Computed values

GaAlP2 (P3m1), at 0.5 GPa; PBEsol; softest optical mode frequency at q = 0 (negative if unstable) 85.87 cm⁻¹; average electronic part of the relative permittivity 9.446
BaSiO3 (Amm2); MACE-MPA-0 (machine-learned potential); softest optical mode frequency at q = 0 (negative if unstable) 123.3 cm⁻¹